First-principles data

| crystal | symmetry | system | functional | result |
|---|---|---|---|---|
| Li2La2Ge3 | Cmcm | - | DFT (r2SCAN) | density 5.56 g/cm³; energy above competing phases -10 meV/atom; cohesive energy 4.05 eV/atom; states at Fermi level 0.16 per eV per atom |
| Ac2NiPdO6 | R-3 | element: Ni | PBEsol+U+V | mean U by linear response 8.64 eV; mean V to the ligands by linear response 0.95 eV; d share of the valence-band top by PBEsol+U+V 7 % |
| Tl4Fe3Cl12 | I4/m | - | r2SCAN+U+rVV10 | volume 25 Å³/atom |
| EuGeN | P4/nmm | - | DFT (r2SCAN) | magnetic moment 2.2 μB/atom |
| PtGaAl | F-43m | - | DFT (PBEsol) | formation energy -0.7 eV/atom |
| Na2GeTeO6 | R3 | - | DFT (r2SCAN) | bulk modulus 94 GPa |
| Mn2Os | I4/mmm | - | DFT (r2SCAN) | density 12.14 g/cm³; cohesive energy 4.94 eV/atom; states at Fermi level 0.60 per eV per atom |
| CsCuF5 | P4/mmm | - | DFT (r2SCAN) | density 3.81 g/cm³; energy above competing phases 14 meV/atom; cohesive energy 3.17 eV/atom |
| Li2AlMoO4 | P4122 | - | r2SCAN+U | formation energy -2.5 eV/atom |
| SrPbFe4O8 | P31m | - | DFT (r2SCAN) | largest atomic moment 3.46 μB; magnetisation 0.00 T; lead of parallel spins over the best other order -454 meV per magnetic atom |
| BaSr(CO3)2 | R3m | - | hybrid DFT (HSE06) | calculated band gap 6.3 eV |
| Mg3Ag4Sn | Im-3m | - | DFT (PBE) | magnetic moment 0.0 μB/atom |